Computed values

trigonal Y2H2ClI3 (P3m1) by r2SCAN+D3(BJ) -> electron effective mass 1.00 mₑ
cubic CuGaC4P4 (P-43m) by r2SCAN meta-GGA -> electron effective mass 1.37 mₑ
cubic K2HgTe (Fm-3m) by r2SCAN meta-GGA -> electron effective mass 0.36 mₑ
hexagonal AsTeCl (P63mc) by rev-vdW-DF2 -> electron effective mass 0.20 mₑ
rhombohedral SnTl2Se2O8 (R-3m) by TM -> electron effective mass 0.56 mₑ
HfSnGe2O8 (I-4) by r2SCAN meta-GGA -> electron effective mass 0.31 mₑ
trigonal Sc3InGa2N6 (P3m1) by r2SCAN meta-GGA -> electron effective mass 0.38 mₑ
monoclinic PoTeCl2 (C2/m) by r2SCAN+D3(BJ)-ATM (remark: doubtful) -> electron effective mass 0.22 mₑ